harmonic transition-state theory on rev-vdW-DF2 gives dissociation of adsorbed HCOOH into adsorbed HCO and OH on Mo(321) with 1.2 ethylbenzene (PhEt) molecules per nm² already adsorbed (1.67 nm² cell, PhEt: ethylbenzene) (remark: this method missed its lab check on clean surfaces' barriers; any barrier to entering the layer is left out) a decadic logarithm of the reactive sticking coefficient at 300 °C in the absence of blocking by the layer of 0.0.